We ran r2SCAN+rVV10 with HSE06 band edges on Fm-3m RbBr(100) on P63/mmc WSe2(0001) and found that its valence offset (film less substrate) is -1.40 eV and its conduction offset (film less substrate) is 2.54 eV.
When Sb2Te3 on WS2 is calculated with r2SCAN+rVV10 with HSE06 band edges, the electron barrier from the lower sheet into the upper is -0.672 eV.
We ran r2SCAN+rVV10 on the tungsten disulfide/hafnium nitride iodide vdW heterojunction and found that its binding energy is 16.8 meV/Å², its spacing is 3.60 Å and its interface dipole is 0.0836 eV.
When the tetragonal BaCu2O2(101)/c-BN(110) interface, lattice match 2 is calculated with r2SCAN+rVV10, the work of separation is 0.411 J/m², the shortest distance across is 1.92 Å and the interface dipole is -0.878 eV.
When hexagonal manganese antimonide (10-10)/cubic sodium bromide (110) is calculated with r2SCAN+rVV10 with HSE06 band edges (remark: this method failed a lab check: a barrier's change between two metals on one substrate), the electron barrier is 2.05 eV and the hole barrier is 3.29 eV.
When zinc-blende Ge0.5Si0.5 is calculated with r2SCAN+rVV10, the formation energy is 0.01 eV per atom.
We ran r2SCAN+rVV10 with HSE06 band edges on 4H-CdBr2(0001) grown on cubic silicon(111) and found that its valence offset (film less substrate) is -2.63 eV and its conduction offset (film less substrate) is 0.138 eV.
We ran r2SCAN+rVV10 with HSE06 band edges on β-ThCl4(101) grown on cubic magnesium stannide (110) and found that its valence offset (film less substrate) is -4.81 eV and its conduction offset (film less substrate) is 0.232 eV.